[LAK with a full core hole on r2SCAN geometries] InGaZnO4 (amorphous, quench rate = 270 K/ps), O atom (neighbours Ga at 1.77 Å (which has 4 O), Ga at 1.86 Å (4 O), In at 2.10 Å (5 O); 3.3 Å from the defect) at an O vacancy (charge +2; the missing O was bonded to 1 In and 2 Ga; nearest metals Ga at 2.1 Å, In at 2.2 Å, Ga at 2.4 Å, Zn at 3.0 Å and Ga at 3.0 Å), broadened by 1 eV, energy scale aligned to the experimental peak of ZnO (remark: such values missed their lab check; a learned potential made the glass; includes a lasting rearrangement of the glass): leading-edge position of the O K-edge XAS at σ_abs = 0.25 Mb = 532.66 eV, normalized first moment of the O K-edge XAS spectrum over 528–548 eV = 538.80 eV, energy of the 1st of 3 peaks in the oxygen K-edge X-ray absorption spectrum = 534.9 eV, O K-edge absorption peak energy (2nd of 3 peaks) = 537.5 eV, position of the 3rd of 3 oxygen K-edge X-ray absorption peaks = 546.9 eV